Simulation summary

DFT-HSE06 predicts that Nb on Zr's site in monoclinic ZrO2 [P21/c] (charge -1, spin 1, about C1 symmetry, nucleus: O with 3 Zr at 2.13 to 2.24 Å and 1 Nb at 2.21 Å, 2.21 Å from the atom with the most spin) has a principal component of A(¹⁷O) with the smallest absolute value of 1.44 MHz, a principal component of A(¹⁷O) with the second-largest magnitude of -3.83 MHz, a principal component of A(¹⁷O) with the largest absolute value of 4.34 MHz and a core-polarisation term of the isotropic ¹⁷O HFCC of 1.01 MHz.
DFT-HSE06 gives Ga on Al's site next to a vacancy of O in theta-Al2O3 [C2/m] (charge -1, spin 1/2, on the Al site with 4 O at a mean 1.77 Å and the O site with 3 Al at a mean 1.79 Å, about C1 symmetry, nucleus: O with 3 Al at 1.75 to 1.89 Å, 1.89 Å from the atom with the most spin) a principal component of A(¹⁷O) with the smallest absolute value of -48.4 MHz, a principal component of A(¹⁷O) with the second-largest magnitude of -48.4 MHz, a principal component of A(¹⁷O) with the largest absolute value of -68.2 MHz and a core-polarisation term of the isotropic ¹⁷O HFCC of 4.41 MHz.
DFT-HSE06 predicts that the W–vacancy complex (W(Hf)–v(Hf)) in monoclinic HfO2 (charge -1, spin 1/2, about C1 symmetry, nucleus: O with 3 Hf at 2.05 to 2.15 Å, 2.57 Å from the atom with the most spin) (remark: this charge is never the stable one) has a principal component of A(¹⁷O) with the smallest absolute value of -2.47 MHz, a principal component of A(¹⁷O) with the second-largest magnitude of -2.85 MHz, a principal component of A(¹⁷O) with the largest absolute value of -35.9 MHz and a core-polarisation term of the isotropic ¹⁷O HFCC of 9.14 MHz.
DFT-HSE06 predicts that the La–vacancy complex (La(Hf)–v(O)) in ordered Hf0.5Zr0.5O2 [Pc, #7] (polar orthorhombic phase, Hf and Zr in alternate (001) planes, charge +2, spin 1/2, on the O site with 2 Hf and 1 Zr at a mean 2.11 Å, about C1 symmetry, nucleus: O with 2 Hf at 2.14 to 2.20 Å, 1 Zr at 2.28 Å and 1 O at 2.33 Å, with the most spin) (remark: the defect's images may have set the spin's place) has a principal component of A(¹⁷O) with the smallest absolute value of 44.9 MHz, a principal component of A(¹⁷O) with the second-largest magnitude of 46.4 MHz, a principal component of A(¹⁷O) with the largest absolute value of -254 MHz and a core-polarisation term of the isotropic ¹⁷O HFCC of 86.0 MHz.